Computed values

With PBEsol ΔSCF on HSE06 geometries, we obtain for a Si atom (bonded to 2 O at 1.64 to 1.67 Å and 2 Si at 2.34 to 2.39 Å; bonded to the added O; 0.4 Å into the Si0.75Ge0.25 from the Si0.75Ge0.25/SiO2 interface at the channel's upper face) at an O vacancy with added H and OH (charge 0; 0.2 Å into the amorphous SiO2 from the Si0.75Ge0.25/SiO2 interface at the channel's upper face) in a stack of HfO2/SiO2 on s-Si0.75Ge0.25(001) (pseudomorphic to Si) (remark: atoms' shifts narrowly missed their lab check; one small model of the interface; the alloy is an ordered stand-in; the frozen core made Si's shifts 12% too large in test molecules) a Si 2p chemical shift relative to the same atom in the absence of the defect of 0.09 eV, a Si 2p chemical shift due to initial-state effects, relative to the same atom in the defect-free system of 0.11 eV and a final-state component of the Si 2p CLS vs. the same atom in the defect-free cell of -0.02 eV. Calculations on a Ga atom (bonded to 5 O at 1.85 to 1.99 Å) (the lower in coupling of 2 such) in a-GaZnO (Ga:Zn = 5:1) (defect-free, quenched sample 6) with HSE06 on r²SCAN geometries (remark: such values missed their lab check; a learned potential made the glass) yield a ⁷¹Ga quadrupolar coupling constant C_Q of 8.0 MHz. With r2SCAN meta-GGA, we obtain for an O atom (bonded to 1 In and 2 Ga; 3.00 Å from the defect) at an O vacancy (charge 0; the missing O was bonded to 1 In and 2 Ga; nearest metals Ga at 1.3 Å, Ga at 1.8 Å, In at 2.4 Å, Ga at 3.3 Å and Ga at 3.6 Å) in a-InGaO (In:Ga = 1:5) (remark: such values missed their lab check; a learned potential made the glass) a NQCC C_Q for ¹⁷O of 5.21 MHz and a ηQ of 0.39. With r2SCAN meta-GGA, we obtain for C on As's site next to interstitial Li in zinc-blende GaAs (F-43m) (charge 0, atom: Li with 1 C at 2.21 Å, 3 As at 2.49 Å and 6 Ga at 2.62 to 2.95 Å, part of the defect) a ground-state q_Bader(Li) of 0.83 e.